MoSe2 (R-3m)
functional: LDA
wavenumber of the lowest-lying optical phonon at the Brillouin zone centre (negative if imaginary): 160.1 cm-1

CoY (Cmcm, no. 63), on the lattice of YGe
functional: SevenNet-l3i5 (machine-learned potential)
wavenumber of the lowest-lying optical phonon at the Brillouin zone centre (negative if imaginary): 63.04 cm-1

ScAl5N6 (P-4m2)
functional: PBEsol
wavenumber of the lowest-lying optical phonon at the Brillouin zone centre (negative if imaginary): 122.8 cm-1
κ_l,avg (300 K): 98.71 W/m·K
κ_L perpendicular to c at 300 K: 127.1 W/m·K
κ_L,c(300 K): 42.00 W/m·K
direction-averaged lattice contribution to the thermal conductivity at 300 K with every element isotopically pure: 98.80 W/m·K
ε_∞ (isotropic average): 5.121

In2Sb2S3Se3 (R3m), -1% biaxial strain in the (0001) plane
functional: PET-OMat-S+D3(BJ) (machine-learned potential)
wavenumber of the lowest-lying optical phonon at the Brillouin zone centre (negative if imaginary): 23.09 cm-1

V3Zn (Cmmm, no. 65)
functional: HSE12s
wavenumber of the lowest-lying optical phonon at the Brillouin zone centre (negative if imaginary): 95.24 cm-1

RuCu2Ti (F-43m)
functional: r²SCAN
wavenumber of the lowest-lying optical phonon at the Brillouin zone centre (negative if imaginary): 161.3 cm-1

AgInO4Zn2 (I-42m, no. 121)
functional: LDA
wavenumber of the lowest-lying optical phonon at the Brillouin zone centre (negative if imaginary): 37.90 cm-1

KLiNaSe4V (I-4, no. 82)
functional: PBEsol
wavenumber of the lowest-lying optical phonon at the Brillouin zone centre (negative if imaginary): 44.54 cm-1

Fe2Mg2Y (I4/mmm, no. 139)
functional: r²SCAN
wavenumber of the lowest-lying optical phonon at the Brillouin zone centre (negative if imaginary): 135.8 cm-1

CdPbSe4Sn2 (C2/m, no. 12), +3% biaxial strain in the (010) plane
functional: r²SCAN
wavenumber of the lowest-lying optical phonon at the Brillouin zone centre (negative if imaginary): -34.92 cm-1

NOs2 (P63/mmc, no. 194)
functional: PBEsol
wavenumber of the lowest-lying optical phonon at the Brillouin zone centre (negative if imaginary): 28.12 cm-1

Ag2PbS4Sr (I222, no. 23), on the lattice of SrAg2GeS4
functional: r²SCAN
wavenumber of the lowest-lying optical phonon at the Brillouin zone centre (negative if imaginary): 51.09 cm-1